{"compound": "the reaction Cu(dmap)2* + H* → Cu(dmap)* + Hdmap* on Al-terminated θ-CuAl2(001)", "system": "Hdmap: 1-dimethylamino-2-propanol, dmap: 1-dimethylamino-2-propoxide", "method": "optB88-vdW//rev-vdW-DF2", "remark": "this method puts whole depositions too far uphill", "reaction energy with each species adsorbed separately [eV]": 0.29}
{"compound": "surface step CH3NC(CH3)NCH2* + O* → CH3NC(CH3)NCH* + OH* on the (0001) face of cobalt", "method": "r2SCAN+rVV10//rev-vdW-DF2", "remark": "not checked against measurements", "reaction energy with each species adsorbed separately [eV]": -0.14}
{"compound": "step from cyclo[C(CH)CHCHCHCH]* and O* (initial state) to cyclo[C(C)CHCHCHCH]* and OH* (final state) on the Rh(111) facet", "method": "optB88-vdW//rev-vdW-DF2", "remark": "not checked against measurements", "reaction energy with each species adsorbed separately [eV]": 0.32}
{"compound": "surface dissociation step CH3CCH* + * → CH3CC* + H* on Al/Ir-terminated IrAl(110)", "method": "rev-vdW-DF2", "remark": "not checked against measurements", "reaction energy with each species adsorbed separately [eV]": 0.51}
{"compound": "surface decomposition of AlBrI3* to AlBrI2* + I* on the Al termination of Al3Ta(110)", "method": "rev-vdW-DF2", "remark": "this method puts whole depositions too far uphill; a bond is so stretched that an adsorbate may be little more than its pieces", "reaction energy with each species adsorbed separately [eV]": -0.69}
{"compound": "otherwise clean Si(001)-2×1", "system": "reaction GeH3* → GeH2* + H* (decomposition of an adsorbed fragment; the group's H moves to a surface Si atom that is bonded to its site, and its Ge atom bonds to a surface Si atom that is bonded to its site) at neighbouring atoms of two dimers in one row (Si-GeH3 and Si-H), 2.36 nm² cell", "method": "r2SCAN+rVV10", "remark": "not checked against measurements; a state with two lone dangling bonds may have a lower, spin-polarized form; the path was followed in a higher electronic state", "reaction energy ΔE [eV]": -0.31}
{"compound": "NH2/NH-terminated amorphous Si3N4 (4.3 NH2/nm², 4.3 NH/nm²)", "system": "reaction [C4H11N]* + HfCl4 → [C4H11N]·HfCl4* at a full inhibitor layer of butylamine (bound by BuNH2 → C4H11N*; 1.7 per nm²), 1.16 nm² cell", "method": "rev-vdW-DF2//r2SCAN+rVV10", "remark": "not checked against measurements; its edge-sharing tetrahedra may be unusually reactive; one patch of a glass that a learned potential made; the reference layer relaxed to a lower form; the slab has a lower form", "energy of the adsorbed products relative to the separated reactants [eV]": -1.34}
{"compound": "surface decomposition of SiHF* to SiF* + H* on the Si termination of NbSi2(10-12)", "method": "r2SCAN+rVV10//rev-vdW-DF2", "remark": "not checked against measurements; the surface itself rearranges", "reaction energy with each species adsorbed separately [eV]": -0.45}